formula & system & functional & remark & segregation energy from the film's middle (negative if favorable) [eV per Sr] \\
\hline
substrate-free ultrathin film of anatase-type TiO$_{2}$ (parent space group I41/amd, (101) orientation, 6 cation layers) & 2×1 cell, bare, doped with 1 Sr for Ti and 1 O vacancy per 39 Å² cell, dopants in the second cation layer & PBEsol on r2SCAN+rVV10 geometries & the same calculation in r2SCAN+rVV10 missed its lab check & -0.556 \\
m-ZrO$_{2}$ (001) slab in vacuum (P21/c, 6 cation layers) & 2×1 cell, bare, doped with 1 Sr for Zr and 1 O vacancy per 54 Å² cell, dopants in the outermost cation layer & r2SCAN+rVV10 & this method missed its lab check; the doped film is only metastable with the dopants in the middle & -2.098 \\